Calculated properties

crystal, space group, system, method, calculated widest gap near the Fermi level [eV], calculated gap between filled and empty levels [eV]
Zn3Sn2O7, Cmc2_1, -, HSE06, 3.015, 3.015
stannite Cu2CdSiTe4, -, "substitutional Ag impurity at the Cd site (Ag_{Cd}), 1 out of 4", LDA, 0.280, 0.000